Simulation summary

[DFT-PBEsol] tetragonal Cs3RbCl4 (P4/mmm) (remark: doubtful: it includes the strain energy of another functional's geometry): total energy with respect to the Cmmm configuration with 33% unlike-atom pairs = 0.396 meV/atom